Simulation summary

Cd3Hg3Se5Te (P3m1, #156) / N12 / bulk modulus K 45 GPa
BaPdAgGa (R3m, #160) / DFT-r2SCAN / (ρλ)_ab 10.23 10⁻¹⁶ Ω m² / ρ_0λ along c 51.78 10⁻¹⁶ Ω m²
TiNi3 (Fmmm, #69) / PET-OMat-S (machine-learned potential) / highest Γ-point phonon frequency of the simulation cell 271.8 cm⁻¹
Y2PSb (P4/mmm, #123) / DFT-r2SCAN / lowest Γ-point phonon frequency excluding acoustic modes (imaginary reported as negative) 77.79 cm⁻¹
K2ScSbTe3S (Pm, #6), uniaxial [001] strain of +1.2% / DFT-r2SCAN / largest Sb–ligand distance in the first coordination shell 3.203 Å / mean transverse normal strain -0.275 %
AgCuZnSiSe4 (I-4, #82) / DFT-r2SCAN / lowest Γ-point phonon frequency excluding acoustic modes (imaginary reported as negative) 42.75 cm⁻¹
MgHg2Zn2Te5 (I-4m2, #119) / DFT-HSE06 / lowest Γ-point phonon frequency excluding acoustic modes (imaginary reported as negative) 22.47 cm⁻¹
VRu3 (Pm-3m, #221) / optB88-vdW / atomic volume 13.7 A^3/atom